formula & system & functional & remark & local magnetic moment on the Y atom from Hirshfeld partitioning [μB] & M$_{tot}$ [μB] \\
\hline
one Y adatom on unsupported monolayer graphene bearing a divacancy in the 555-777 configuration & as adsorbed & r2SCAN+rVV10 & an electronic state is unsure; the spin state depends on the k-mesh & 0.47 & 0 \\